Computed values

According to r2SCAN+rVV10, TiTe$_2$(0001)/Cu(111), fit 2 has a separation work of 1.25 J m-2, a closest atomic contact across the interface of 2.52 Å and a contact potential difference Φ(TiTe$_2$) − Φ(Cu) of 0.143 eV.
At the r2SCAN+rVV10 level, RuGa$_2$(010)/Ca$_2$Ge(100) shows a separation work of 1.99 J m-2, a closest atomic contact across the interface of 2.61 Å and an interfacial dipole energy of 2.89 eV.
At the r2SCAN+rVV10 level, hexagonal Co(10$\bar{1}$0)/PrOI(001) (remark: this method failed a lab check: work of separation) shows a separation work of 0.501 J m-2.
According to r2SCAN+rVV10, ScAs(100)/Al(100) has a separation work of 1.16 J m-2, a closest atomic contact across the interface of 2.53 Å and a contact potential difference Φ(ScAs) − Φ(Al) of 0.0749 eV.
At the r2SCAN+rVV10 level, Hf$_5$Te$_4$(100)/polar orthorhombic ZrO$_2$(110), fit 2 (remark: this method failed a lab check: work of separation) shows a separation work of 1.08 J m-2.
According to r2SCAN+rVV10, R-3m RbLaO2(0001) on Fm-3m Mg2Sn(111) has a separation work of 0.167 J m-2, a closest atomic contact across the interface of 3.54 Å and an interfacial dipole energy of -1.35 eV.
At the r2SCAN+rVV10 level, Pm-3m CsPbF3(100) on 4H SiC(10-10) shows a separation work of 1.73 J m-2, a closest atomic contact across the interface of 1.63 Å and an interfacial dipole energy of -0.522 eV.
At the r2SCAN+rVV10 level, LaBr$_3$(10$\bar{1}$1)/Si(110), fit 3 shows a separation work of 0.530 J m-2, a closest atomic contact across the interface of 2.34 Å and an interfacial dipole energy of -0.161 eV.